DFT results

clean ZrN(100) surface, ordered monolayer of the phosphonic acid C8H19O3P (R-PO(OH)2 → RPO3H* + ½ H2, R = octyl), molecules packed at 3.82 per nm², 2 to a cell
functional: BEEF-vdW on rev-vdW-DF2 geometries
remark: not checked against measurements
reaction energy per molecule (from the uncoated surface and the gas, negative if favourable): -3.98 eV
work function of the uncoated surface: 2.70 eV